Compound & Space group & Case & Functional & Remark & Specific surface energy [J/m²] \\
\hline
Ti$_{2}$Ni$_{2}$Ga(101) slab & No. 127 & thickness t = 9.6 Å & SOGGA & doubtful: it includes the strain energy of another functional's geometry & 2.3 \\
Ba$_{2}$InTe$_{4}$(001) slab & No. 11 & thickness t = 9.3 Å & SCAN+rVV10 & doubtful: it includes the strain energy of another functional's geometry & 0.4 \\